DFT results

compound	symmetry	functional	result
MgSc2SiSe6	R-3	DFT-PBEsol	elastic Debye temperature 282.5 K
α-Sn	Fd-3m, No. 227	DFT-r2SCAN	density of states within about 0.2 eV of the Fermi level 0.030 states/eV per atom